First-principles data

With DFT (r2SCAN), we obtain for hexagonal AlHfTi$_6$ [P-6m2] ((0001)-plane biaxial strain: +1%, cell clamped out of plane) an electronic density of states near the Fermi level (within about 0.2 eV) of 0.830 states/eV per atom, an energy difference ΔE with respect to the unstrained lattice of 3.016 meV per atom and an average in-plane stress (σ$_{xx}$ + σ$_{yy}$)/2 (tensile > 0) of 2.605 GPa.

With r²SCAN+SOC, we obtain for cubic Au$_4$Si [Im-3m] an electronic density of states near the Fermi level (within about 0.2 eV) of 0.270 states/eV per atom.

Calculations on tetragonal Al$_2$MoRu$_3$ [P4/mmm] (at the lattice parameters of MoRu$_3$Si$_2$) with hybrid DFT (HSE06) yield an electronic density of states near the Fermi level (within about 0.2 eV) of 0.438 states/eV per atom.

With PBEsol+SOC, we obtain for tetragonal HfIr$_2$TiY [I-4m2] (at the lattice parameters of YTiNbIr$_2$) an electronic density of states near the Fermi level (within about 0.2 eV) of 0.814 states/eV per atom.

Calculations on trigonal C$_2$Ta$_2$WZr [P3m1] with hybrid DFT (HSE06) yield an electronic density of states near the Fermi level (within about 0.2 eV) of 0.137 states/eV per atom.

With DFT (r2SCAN), we obtain for Ba2Rh [P-3m1] an electronic density of states near the Fermi level (within about 0.2 eV) of 0.678 states/eV per atom, an average Fermi velocity of 4.394 10⁵ m/s, an orientationally averaged unscreened plasma frequency of 2.897 eV, an intraband plasma frequency ω$_p$ (E ∥ ab) of 2.815 eV, a c-axis unscreened plasma energy of 3.054 eV and a direction-averaged resistivity scaling figure of merit (ρ$_{0λ}$) of 26.34 10⁻¹⁶ Ω m².

With DFT (LDA), we obtain for hexagonal Al$_3$LaNi$_2$ [P6/mmm] an electronic density of states near the Fermi level (within about 0.2 eV) of 0.647 states/eV per atom.

With hybrid DFT (HSE06), we obtain for tetragonal NbSbSi [P4/nmm] an electronic density of states near the Fermi level (within about 0.2 eV) of 0.139 states/eV per atom, a G$_{Hill}$ of 116.8 GPa, a modulus of elasticity (Hill average) of 278.8 GPa, a second-order elastic constant C$_{11}$ of 285.0 GPa, a second-order elastic constant C$_{12}$ of 83.33 GPa and a second-order elastic constant C$_{13}$ of 82.56 GPa.

With OFR2, we obtain for 1T-PtSe$_2$ [P-3m1] (+0.75% shear, axes [11-20] and [0001]) an electronic density of states near the Fermi level (within about 0.2 eV) of 0.172 states/eV per atom and an average Fermi velocity of 3.390 10⁵ m/s.

With DFT-PBEsol, we obtain for orthorhombic Ca$_2$CuS$_3$ [Immm] an electronic density of states near the Fermi level (within about 0.2 eV) of 0.112 states/eV per atom.

With DFT (r2SCAN), we obtain for RuB [P-6m2] (+1.2% biaxial strain in the (11-20) plane) an electronic density of states near the Fermi level (within about 0.2 eV) of 0.263 states/eV per atom, an average Fermi velocity of 6.913 10⁵ m/s, an energy difference ΔE with respect to the unstrained lattice of 6.398 meV per atom and an average in-plane stress (σ$_{xx}$ + σ$_{yy}$)/2 (tensile > 0) of 8.325 GPa.

Calculations on AgSn5 [Cmmm] with hybrid DFT (HSE06) (remark: doubtful: it relaxed to a cell whose proportions differ from the given one's by over 8%) yield an electronic density of states near the Fermi level (within about 0.2 eV) of 0.423 states/eV per atom.

Calculations on rhombohedral SbSeY$_2$ [R-3m] (at the lattice parameters of Sc$_2$SbSe) with optB88-vdW+U+SOC yield an electronic density of states near the Fermi level (within about 0.2 eV) of 0.349 states/eV per atom.

With HSEsol, we obtain for rock salt NZr ((111) plane strained biaxially by -3%) an electronic density of states near the Fermi level (within about 0.2 eV) of 0.264 states/eV per atom and an average Fermi velocity of 11.79 10⁵ m/s.

With hybrid DFT (HSE06), we obtain for V5Fe [Cmmm] an electronic density of states near the Fermi level (within about 0.2 eV) of 0.649 states/eV per atom.

Calculations on tetragonal MoNbV$_2$ [P4/mmm] with DFT-PBEsol yield an electronic density of states near the Fermi level (within about 0.2 eV) of 1.276 states/eV per atom and an average Fermi velocity of 4.121 10⁵ m/s.

With HSE12s, we obtain for trigonal Pt$_2$S$_3$Se$_3$Ta [P3m1] an electronic density of states near the Fermi level (within about 0.2 eV) of 0.205 states/eV per atom.

With DFT (r2SCAN), we obtain for tetragonal Al$_3$Ni$_2$Ti [P4/mmm] an electronic density of states near the Fermi level (within about 0.2 eV) of 0.520 states/eV per atom, an orientationally averaged unscreened plasma frequency of 4.490 eV, an intraband plasma frequency ω$_p$ (E ∥ ab) of 4.685 eV, a c-axis unscreened plasma energy of 4.073 eV, a direction-averaged resistivity scaling figure of merit (ρ$_{0λ}$) of 11.54 10⁻¹⁶ Ω m² and a bulk resistivity × MFP, basal plane of 10.05 10⁻¹⁶ Ω m².

Calculations on Zr2S2SeTe [P3m1] (+0.5% biaxial strain in the (0001) plane) with DFT (LDA) yield an electronic density of states near the Fermi level (within about 0.2 eV) of 0.271 states/eV per atom, an energy difference ΔE with respect to the unstrained lattice of 0.477 meV per atom and an average in-plane stress (σ$_{xx}$ + σ$_{yy}$)/2 (tensile > 0) of 0.716 GPa.

With DFT-PBEsol, we obtain for cubic IrPdSi [F-43m] an electronic density of states near the Fermi level (within about 0.2 eV) of 0.348 states/eV per atom, an average Fermi velocity of 8.609 10⁵ m/s, a G$_{Hill}$ of 84.17 GPa, a modulus of elasticity (Hill average) of 225.3 GPa, a second-order elastic constant C$_{11}$ of 417.0 GPa and a second-order elastic constant C$_{12}$ of 139.3 GPa.

With DFT (r2SCAN), we obtain for orthorhombic Ga$_2$NSb [Pmc2$_1$] (pressurized to 6 GPa) an electronic density of states near the Fermi level (within about 0.2 eV) of 0.164 states/eV per atom.

Calculations on V2WMo2 [R-3m] with vdW-DF-cx yield an electronic density of states near the Fermi level (within about 0.2 eV) of 0.583 states/eV per atom.

With r²SCAN+rVV10, we obtain for orthorhombic Al$_3$Nb$_2$Pt [Cmmm] an electronic density of states near the Fermi level (within about 0.2 eV) of 0.322 states/eV per atom.

Calculations on orthorhombic Ba$_2$GaZn$_3$ [Pmm2] with HISS yield an electronic density of states near the Fermi level (within about 0.2 eV) of 0.644 states/eV per atom.